According to r²SCAN, a Be interstitial defect in monoclinic Sc2Tc3Si4 (P2_1/c) has an E_bind (single Be interstitial) of -1.05 eV, a relaxation volume Ω_rel of an interstitial beryllium atom of 10.2 Å³ and a Be-induced change in net cell magnetic moment (one atom added) of 0.00 μ_B.

According to r²SCAN, a Be interstitial defect in monoclinic Sr4Zr4O11 (Pm) has an E_bind (single Be interstitial) of -2.77 eV, a relaxation volume Ω_rel of an interstitial beryllium atom of 6.3 Å³ and a Be-induced change in net cell magnetic moment (one atom added) of 0.00 μ_B.

According to r²SCAN, interstitial Be in Mg2InSbN4 (Pmn21) (remark: with the framework broken) has an E_bind (single Be interstitial) of -1.82 eV.

At the r²SCAN level, a Be interstitial defect in trigonal Ti6CO2 (P-31m) shows an E_bind (single Be interstitial) of -0.75 eV, a relaxation volume Ω_rel of an interstitial beryllium atom of 5.9 Å³ and a Be-induced change in net cell magnetic moment (one atom added) of 0.00 μ_B.